Calculations on the (010) surface of Ra2PdO3 [Immm] (8.2 Å film) with PBEsol yield an electron affinity of 2.72 eV. With vdW-DF, we obtain for NbMnRuIr [F-43m, #216] a density of states within about 0.2 eV of the Fermi level of 0.370 states/eV per atom, a mean Fermi velocity of 4.205 10⁵ m/s, a spin polarisation near the Fermi level of 20.16 % and a largest spin moment on one atom of 3.614 μB.